Simulation summary

PtSeTe in P3m1, Br substituting for Se, 1 in 9 / DFT (PBEsol) / D(E) averaged from about 0.4 eV below to about 0.4 eV above EF 0.359 states/eV per atom